At the HSE06 level, interstitial O near the interface of SiO2 on 4H-SiC(1-100) (0.0 Å into the 4H-SiC from interface 2, bonded to 2 Si at charge +1, bonded to 2 Si at charge -2) (remark: one site in one model; the defect moves or rebonds away from this site; this method missed its lab check) shows a trap energy ET − EV for the 0/-2 transition, with EV of 4H-SiC of 2.68 eV, an ε(0/-2) relative to the conduction band minimum of 4H-SiC, measured downward of 0.46 eV, a (0/-2) charge transition level above the a-SiO2 VBM of 5.13 eV and a conduction band minimum of amorphous SiO2 minus the (0/-2) charge transition level of 2.34 eV.
According to TASK, the O interstitial near the Al2O3/4H-SiC(0001) interface (Al2O3/4H-SiC(000-1) C-face interface 2, 0.4 Å into the amorphous Al2O3, neighbours 1 Al, 1 C at q = +1 and 1 Al, 1 C at q = 0) (remark: one site in one model; one charge is only metastable; the same calculation in HSE06 missed its lab check) has a trap energy ET − EV for the +1/0 transition, with EV of 4H-SiC of -0.07 eV.